| formula | space group | theory | result |
|---|---|---|---|
| Fe3Se8 | R-3, No. 148 | r2SCAN meta-GGA | minimum Se–Se interatomic distance 2.36 Å; Fe–Se nearest-neighbor distance 2.54 Å |
| Na2AcIO6 | P21/c | r2SCAN meta-GGA | I–O nearest-neighbor distance 1.87 Å; Na–O nearest-neighbor distance 2.37 Å; Ac–O nearest-neighbor distance 2.40 Å |
| Ra4RhI4 | C2/m, No. 12 | r2SCAN+rVV10 | Ra–Rh nearest-neighbor distance 3.03 Å; Ra–I nearest-neighbor distance 3.58 Å |
| Ba12InGa5 | C2/m, No. 12 | r2SCAN meta-GGA | minimum Ga–Ga interatomic distance 2.43 Å; Ba–Ga nearest-neighbor distance 3.34 Å; Ba–In nearest-neighbor distance 3.61 Å |
| TiNbCu | P4/nmm | r2SCAN meta-GGA | minimum Cu–Cu interatomic distance 2.59 Å; Ti–Cu nearest-neighbor distance 2.66 Å; minimum Nb–Nb interatomic distance 2.78 Å |
| Na3Be2F8 | R-3m, No. 166 | r2SCAN meta-GGA | Be–F nearest-neighbor distance 1.54 Å; Na–F nearest-neighbor distance 2.20 Å |
| FrLi(NH2)2 | P6222, No. 180 | r2SCAN meta-GGA | N–H nearest-neighbor distance 1.02 Å; Li–N nearest-neighbor distance 2.11 Å; Fr–N nearest-neighbor distance 3.45 Å |
| K3AgCu2Br8 | P-3m1, No. 164 | r2SCAN+U+rVV10 | Cu–Br nearest-neighbor distance 2.28 Å; Ag–Br nearest-neighbor distance 2.69 Å; K–Br nearest-neighbor distance 3.11 Å |
| NdCo2B2 | I4/mmm, No. 139 | r2SCAN meta-GGA | Co–B nearest-neighbor distance 1.97 Å; Nd–B nearest-neighbor distance 3.01 Å |
| Zr6NbAl5 | P2/m, No. 10 | r2SCAN meta-GGA | Zr–Al nearest-neighbor distance 2.92 Å; Zr–Nb nearest-neighbor distance 2.95 Å |
| Na3Ca2NbSe6 | C2/m, No. 12 | r2SCAN+rVV10 | Nb–Se nearest-neighbor distance 2.61 Å; Ca–Se nearest-neighbor distance 2.90 Å; Na–Se nearest-neighbor distance 2.90 Å |
| Cr5(PO4)4 | P-1 | r2SCAN+U | P–O nearest-neighbor distance 1.50 Å; Cr–O nearest-neighbor distance 1.95 Å |
| Rb3SiF7 | P4/mbm | r2SCAN meta-GGA | Si–F nearest-neighbor distance 1.69 Å; Rb–F nearest-neighbor distance 2.81 Å |
| Sr2Co12P7 | P-6, No. 174 | r2SCAN meta-GGA | Co–P nearest-neighbor distance 2.12 Å; Sr–P nearest-neighbor distance 2.88 Å |
| V4CTe5 | C2/m, No. 12 | r2SCAN+rVV10 | V–C nearest-neighbor distance 1.94 Å; V–Te nearest-neighbor distance 2.64 Å |
| Ca4AuSnN2 | Amm2, No. 38 | r2SCAN meta-GGA | Ca–N nearest-neighbor distance 2.38 Å; Au–Sn nearest-neighbor distance 2.73 Å |
| Ca3PtGe3 | C2/m, No. 12 | r2SCAN meta-GGA | Pt–Ge nearest-neighbor distance 2.53 Å; minimum Ge–Ge interatomic distance 2.56 Å; Ca–Ge nearest-neighbor distance 3.06 Å |
| HfTiSnO6 | P42nm, No. 102 | r2SCAN meta-GGA | Ti–O nearest-neighbor distance 1.95 Å; Sn–O nearest-neighbor distance 2.06 Å; Hf–O nearest-neighbor distance 2.08 Å |
| HgCr(SeO4)2 | C2/m | r2SCAN meta-GGA | Se–O nearest-neighbor distance 1.61 Å; Cr–O nearest-neighbor distance 1.95 Å; Hg–O nearest-neighbor distance 2.76 Å |
| LiMoOsAl | F-43m, No. 216 | r2SCAN meta-GGA | Li–Mo nearest-neighbor distance 2.61 Å; Mo–Os nearest-neighbor distance 2.61 Å; Os–Al nearest-neighbor distance 2.61 Å |
| Ta2Mo3 | P4/mmm, No. 123 | r2SCAN meta-GGA | minimum Mo–Mo interatomic distance 2.74 Å; Ta–Mo nearest-neighbor distance 2.77 Å |
| RbCuGa2Br8 | P-3, No. 147 | r2SCAN+rVV10 | Ga–Br nearest-neighbor distance 2.34 Å; Cu–Br nearest-neighbor distance 2.65 Å; Rb–Br nearest-neighbor distance 3.76 Å |
| La3Pd2Sn7 | Cmmm, No. 65 | r2SCAN meta-GGA | Pd–Sn nearest-neighbor distance 2.60 Å; La–Sn nearest-neighbor distance 3.32 Å |
| BaCuZnSi2 | I-4m2 | r2SCAN meta-GGA | minimum Si–Si interatomic distance 2.49 Å; Cu–Si nearest-neighbor distance 2.55 Å; Zn–Si nearest-neighbor distance 2.55 Å; Ba–Si nearest-neighbor distance 3.34 Å |